rhombohedral CoCu [R-3m, rhombohedral] | PBEsol | density 9.289 g/cm³ | mean distance to the nearest neighbour 2.466 Å | lattice constant a 2.466 Å | lattice constant c 12.47 Å | mean distance from the Cu site to its 12 nearest neighbours 2.493 Å
orthorhombic Ag3Co3Sn2 [Pmm2, orthorhombic] | PBE | density 9.333 g/cm³ | mean distance to the nearest neighbour 2.655 Å | lattice constant a 4.482 Å | lattice constant b 5.737 Å | lattice constant c 5.105 Å | mean distance from the Co site to its 12 nearest neighbours 2.828 Å
orthorhombic GaN6Y5 [Amm2, orthorhombic] | r²SCAN | density 5.105 g/cm³ | mean distance to the nearest neighbour 2.215 Å | lattice constant a 4.873 Å | lattice constant b 3.884 Å | lattice constant c 20.57 Å | mean distance from the Y site to its 5 nearest neighbours 2.350 Å
tetragonal Cu3Mn2Ni3 [P4mm, tetragonal] | PBEsol | density 8.726 g/cm³ | mean distance to the nearest neighbour 2.484 Å | lattice constant a 3.587 Å | lattice constant c 7.047 Å | mean distance from the Cu site to its 12 nearest neighbours 2.539 Å
orthorhombic titanium orthosilicate [Cmcm, orthorhombic] | PBEsol | density 3.545 g/cm³ | mean distance to the nearest neighbour 1.672 Å | lattice constant a 5.318 Å | lattice constant b 7.968 Å | lattice constant c 6.188 Å | shortest distance from Ti to another atom 1.853 Å
monoclinic GaInN3Sc [C2/c, monoclinic] | PBE | density 6.529 g/cm³ | mean distance to the nearest neighbour 2.185 Å | lattice constant a 5.454 Å | lattice constant b 9.690 Å | lattice constant c 5.492 Å | β of the conventional cell 107.9 °
hexagonal lutetium monosulfide [P6_3/mmc, hexagonal] | PBEsol | density 8.972 g/cm³ | mean distance to the nearest neighbour 2.686 Å | lattice constant a 3.624 Å | lattice constant c 6.736 Å | shortest distance from Lu to another atom 2.686 Å
perovskite rubidium trifluoromanganate [Pm-3m, cubic], -2% isotropic strain within the (001) plane | PBEsol | density 4.513 g/cm³ | mean distance to the nearest neighbour 2.247 Å | shortest distance from Rb to its first shell of neighbours 2.914 Å | longest distance from Rb to its first shell of neighbours 2.970 Å | strain normal to the (001) plane 1.656 %; vs expt.: unstrained RbMnF3 (Pm-3m): density = 4.298 g/cm³ (single crystal, 298 K, X-ray lattice constant)
Zn2InVAs4 [I-4] | PBE | density 5.070 g/cm³ | mean distance to the nearest neighbour 2.446 Å | lattice constant a 5.842 Å | lattice constant c 11.44 Å | mean distance from the Zn site to its 4 nearest neighbours 2.507 Å
trigonal magnesium tin nitride [P3m1, trigonal] | PBEsol | density 5.032 g/cm³ | mean distance to the nearest neighbour 2.051 Å | lattice constant a 3.426 Å | lattice constant c 5.553 Å | mean distance from the Sn site to its first shell of neighbours 1.999 Å
orthorhombic AsGa3P2 [C222, orthorhombic] | PBE | density 4.402 g/cm³ | mean distance to the nearest neighbour 2.404 Å | lattice constant a 5.583 Å | lattice constant b 16.75 Å | lattice constant c 5.585 Å
monoclinic Hf2S8SnW [C2/m, monoclinic] | PBE | density 5.446 g/cm³ | mean distance to the nearest neighbour 2.481 Å | lattice constant a 12.13 Å | lattice constant b 7.273 Å | lattice constant c 7.490 Å | β of the conventional cell 122.3 °
monoclinic MoSe4V [Pc, monoclinic] | PBEsol | density 6.501 g/cm³ | mean distance to the nearest neighbour 2.494 Å | lattice constant a 6.110 Å | lattice constant b 6.132 Å | lattice constant c 6.403 Å | β of the conventional cell 99.82 °
orthorhombic Al2Pd3 [Fmmm, orthorhombic] | r²SCAN | density 8.656 g/cm³ | mean distance to the nearest neighbour 2.560 Å | lattice constant a 4.306 Å | lattice constant b 4.310 Å | lattice constant c 15.43 Å | mean distance from the Al site to its 12 nearest neighbours 2.749 Å
Cs2Se [P21/c] | PBE | density 4.103 g/cm³ | mean distance to the nearest neighbour 3.600 Å | lattice constant a 5.609 Å | lattice constant b 9.100 Å | lattice constant c 12.28 Å | β of the conventional cell 117.1 °; vs expt.: Cs2Se (phase not stated): density = 4.39 g/cm³ (pycnometric)
orthorhombic Cd4S2SeTe [Pmmm, orthorhombic] | r²SCAN | density 6.467 g/cm³ | mean distance to the nearest neighbour 2.801 Å | lattice constant a 4.023 Å | lattice constant b 5.691 Å | lattice constant c 8.079 Å | mean distance from the Cd site to its 6 nearest neighbours 2.850 Å